With r²SCAN+rVV10, we obtain for (KrF$_2$)$_2$·HF (Cm) an incompressibility of 16 GPa.
Calculations on Li4CrNbW2O12 (P1) with a test of r²SCAN+U's magnetic order (no splitting calculated) yield a HSE06 mean altermagnetic band splitting of 0.000 eV.